Calculated properties

* CsRbNaAlH6 [F-43m], (001)-plane biaxial strain: +0.5%: r²SCAN volume 15.1 Å³/atom
* YB [P2_1/m]: r²SCAN volume 18.5 Å³/atom